## bixbyite In2O3 [Ia-3], F on O's site next to N on O's site, charge +1, spin 1/2, about C1 symmetry, nucleus: In with 5 O at 2.13 to 2.26 Å and 1 N at 2.20 Å, 2.2 Å from the atom with the most spin
r2SCAN on HSE06 geometries results
e²Qq/h of ¹¹⁵In: -83.8 MHz
site spin magnetisation (Voronoi-cell integration): -0.007 electrons